DFT results

r2SCAN+rVV10 run on C16H10N4 (No. 14) finished: volume = 9.3 Å^3/atom
r2SCAN run on Ra2PtPuO6 (No. 225) finished: volume = 15.3 Å^3/atom
r2SCAN run on Ni6ZnP3 (No. 36) finished: volume = 11.8 Å^3/atom
r2SCAN run on LaYAu2Ge2 (P3m1) finished: volume = 22.4 Å^3/atom